Computed values

- Sb2AsClI2 (space group Pmc2_1): PBE+D3(BJ) hole mass (harmonic mean over directions) 0.793 m_e
- pyrochlore Y2Mn2O7, (110) in-plane biaxial strain of +1%: DFT (PBEsol) (remark: doubtful) hole mass (harmonic mean over directions) 1.867 m_e
- Cd3ZnS4 (space group P3m1), -1.2% biaxial strain in the (0001) plane: DFT (PBE) hole mass (harmonic mean over directions) 0.357 m_e, energy relative to the unstrained cell 2.062 meV/atom, mean in-plane stress, positive in tension -1.136 GPa
- SnC (space group P6_3mc): DFT-LDA hole mass (harmonic mean over directions) 0.201 m_e